Simulation summary

[rev-vdW-DF2] CCHCH2CHCCHCHCO/Pt(111) adsorption system: shortest interfacial C–Pt bond, adsorbate C to surface Pt = 1.96 angstrom, maximum C–C bond distance in the adsorbate = 1.53 angstrom, C–O bond length in the adsorbate = 1.20 angstrom